{"formula": "Sc3InS", "sg": "Pm-3m", "xc": "PET-MAD-S 1.6 (machine-learned potential)", "volume per atom [Å³ per atom]": 23}
{"formula": "WCu4Al3", "sg": "P4/mmm, No. 123", "xc": "DFT-PBEsol", "volume per atom [Å³ per atom]": 13}
{"formula": "Y2ScPt6Pd3", "sg": "C2/m", "case": "+0.75% biaxial strain in the (010) plane", "xc": "DFT-r2SCAN", "volume per atom [Å³ per atom]": 17}
{"formula": "TiV2Ru", "sg": "Immm, No. 71", "xc": "SOGGA", "volume per atom [Å³ per atom]": 14}